Simulation summary

With r2SCAN, we obtain for the scandium zirconium oxide ScZr3O (Pm-3m) a DOS near E_F (about ±0.4 eV) of 0.906 states/eV per atom, a Hill-averaged shear modulus G_H of 63.13 GPa, an E_VRH of 161.1 GPa, a C11 of 184.2 GPa, a C12 of 87.36 GPa and a C44 of 75.37 GPa.

With optB88-vdW, we obtain for S4 Te2 Ti3 (C2/m) a DOS near E_F (about ±0.4 eV) of 0.406 states/eV per atom.

With rMS-RPBEl, we obtain for a tin atom occupying a zinc lattice site (Sn_Zn) in Mg-Ir-Zn compound Mg6IrZn (I4/mmm) (1 out of 9) a DOS near E_F (about ±0.4 eV) of 0.319 states/eV per atom.

Calculations on the Sr-Al compound SrAl (Cmcm) with r²SCAN+SOC yield a DOS near E_F (about ±0.4 eV) of 0.702 states/eV per atom.

With HSE12s, we obtain for the Ag-Cu-Ga compound AgCuGa (P-6m2) a DOS near E_F (about ±0.4 eV) of 0.253 states/eV per atom.

With r²SCAN+rVV10, we obtain for a neutral vacancy on the oxygen sublattice (V_O) in Ba1 O6 Pd1 Sb1 (P312) (27-site supercell) a DOS near E_F (about ±0.4 eV) of 0.517 states/eV per atom.

With vdW-DF2, we obtain for the Sr-Sn compound SrSn3 (R-3m) a DOS near E_F (about ±0.4 eV) of 0.473 states/eV per atom.

Calculations on a neutral Ge-on-Sn antisite (site 1 of 4) in Sn2Ge3 (Cm) (30-atom cell) with HSE06 yield a DOS near E_F (about ±0.4 eV) of 0.034 states/eV per atom.

Calculations on Cu substituting for Mn in Mn2Co5Ni (Cmmm) (1 in 8) with PBEsol (remark: doubtful) yield a DOS near E_F (about ±0.4 eV) of 1.327 states/eV per atom, a spin polarization ratio near the Fermi energy of -46.30 %, a total magnetization of the cell of 0.490 μB and a maximum site-projected spin moment of 2.519 μB.

Calculations on Al1 Ni2 Ru4 Si3 Ti2 (I4mm) with r2SCAN yield a DOS near E_F (about ±0.4 eV) of 0.471 states/eV per atom.

Calculations on the tantalum molybdenum selenide TaMo3Se8 (Pmm2) with GFN1-xTB (tight binding) (remark: doubtful: it relaxed to a cell whose proportions differ from the given one's by over 8%) yield a DOS near E_F (about ±0.4 eV) of 0.404 states/eV per atom.

With LDA (VWN), we obtain for an antimony atom occupying a tin lattice site (Sb_Sn) (site 3 of 3) in tin telluride Sn5Te7 (P-3m1) (doped with 20% antimony) a DOS near E_F (about ±0.4 eV) of 0.534 states/eV per atom.

With PBEsol, we obtain for the neutral oxygen interstitial (O_i) in Mn-Ga-Al compound MnGa4Al (I4/mcm) (24-site supercell) a DOS near E_F (about ±0.4 eV) of 0.565 states/eV per atom, a spin polarization ratio near the Fermi energy of -12.84 % and a maximum site-projected spin moment of 1.228 μB.

With PBEsol, we obtain for MnFeSi2 (P4/mmm) a DOS near E_F (about ±0.4 eV) of 0.725 states/eV per atom.

Calculations on a gallium atom occupying a silicon lattice site (Ga_Si) in cobalt aluminum silicide Co3Al3Si (R-3m) (1 out of 4) with LDA yield a DOS near E_F (about ±0.4 eV) of 0.609 states/eV per atom, a spin polarization ratio near the Fermi energy of 0.33 % and a maximum site-projected spin moment of 0.088 μB.

With r2SCAN, we obtain for the palladium tin arsenide Pd8SnAs2 (P-1) a DOS near E_F (about ±0.4 eV) of 0.380 states/eV per atom.

Calculations on the strontium copper antimonide SrCuSb (P6_3/mmc) with BLYP yield a DOS near E_F (about ±0.4 eV) of 0.146 states/eV per atom.

Calculations on the Mo-Rh-Co-Ni compound Mo4Rh8Co3Ni (Cm) with HSE06 yield a DOS near E_F (about ±0.4 eV) of 0.455 states/eV per atom, a spin polarization ratio near the Fermi energy of 14.74 % and a maximum site-projected spin moment of 2.205 μB.

With rMS-RPBEl, we obtain for a neutral vacancy on the scandium sublattice (V_Sc) (3-fold site) in scandium carbide Sc3C2 (P-3m1) (35-site supercell) a DOS near E_F (about ±0.4 eV) of 0.441 states/eV per atom.

Calculations on a neutral vacancy on the scandium sublattice (V_Sc) in Mg-Sc-Ni compound Mg3ScNi4 (P4/mmm) (32-site supercell) with PBEsol (remark: doubtful: the average over energy may be far from the value at the Fermi level itself, and can even change the other way) yield a DOS near E_F (about ±0.4 eV) of 0.526 states/eV per atom.

With optB86b-vdW, we obtain for the zirconium molybdenum ruthenium silicide Zr3MoRu2Si3 (Cm) a DOS near E_F (about ±0.4 eV) of 0.394 states/eV per atom.

With r²SCAN+D3(BJ), we obtain for the Mg-Rh-Cu compound MgRhCu2 (P4/mmm) a DOS near E_F (about ±0.4 eV) of 0.489 states/eV per atom.

With BEEF-vdW, we obtain for the Ca-Sc-Au compound CaScAu4 (P4/mmm) a DOS near E_F (about ±0.4 eV) of 0.471 states/eV per atom.

Calculations on a nitrogen atom occupying a carbon lattice site (N_C) in tantalum niobium carbide Ta4NbC4 (I4/m) (1 out of 16) with PBEsol yield a DOS near E_F (about ±0.4 eV) of 0.346 states/eV per atom.

Calculations on a sodium atom occupying a molybdenum lattice site (Na_Mo) (site 1 of 2) in molybdenum mononitride (P6_3/mmc) (doped with 2.78% sodium) with PBEsol yield a DOS near E_F (about ±0.4 eV) of 0.407 states/eV per atom.

Calculations on Hf3VC4 (Pm-3m) with PBEsol yield a DOS near E_F (about ±0.4 eV) of 0.353 states/eV per atom.

With r²SCAN+D3(BJ), we obtain for In substituting for Mo (site 3 of 3) in TiMo3S5Se3 (Cm) (1 in 6) a DOS near E_F (about ±0.4 eV) of 0.305 states/eV per atom.

Calculations on a neutral vacancy on the gold sublattice (V_Au) in Sc-Ni-Au compound ScNi2Au (P4/mmm) (32-site supercell) with PBEsol (remark: doubtful) yield a DOS near E_F (about ±0.4 eV) of 0.177 states/eV per atom.

Calculations on the manganese nickel arsenide MnNi14As (P4/mmm) with BEEF-vdW yield a DOS near E_F (about ±0.4 eV) of 1.318 states/eV per atom, a spin polarization ratio near the Fermi energy of -45.58 % and a maximum site-projected spin moment of 3.290 μB.

Calculations on HfTa2N (P4/nmm) with LDA yield a DOS near E_F (about ±0.4 eV) of 0.681 states/eV per atom.

Calculations on an yttrium atom occupying an indium lattice site (Y_In) (11-fold site) in Pd-In compound Pd2In3 (P-3m1) (1 out of 18) with HSE06 yield a DOS near E_F (about ±0.4 eV) of 0.256 states/eV per atom.

Calculations on the neutral oxygen interstitial (O_i) in As5 Bi1 Y6 (C2/m) (36-site supercell) with LDA yield a DOS near E_F (about ±0.4 eV) of 0.140 states/eV per atom.